First-principles data

ωB97X-D3(BJ) gives the first-order saddle point of the gas-phase ligand-exchange reaction PtF6 + SiH3N(CH3)2 -> Pt(N(CH3)2)F5 + SiH3F (triplet PES, step 2/2) a net spin population on the first reactant fragment of 0.41.
DD-PBE0 on HSE06 geometries gives the antimony–vacancy pair (E center) in germanium (at the measured lattice, charge -1, spin 1, about C3v symmetry, nucleus: Ge with 4 Ge at 2.45 to 2.48 Å, 4.26 Å from the atom with the most spin, mean of 6 alike) (remark: the ground state is unsure; probably depends on the cell's size) a ∫(ρ↑ − ρ↓) dV over the atom's Voronoi cell of 0.033 electrons.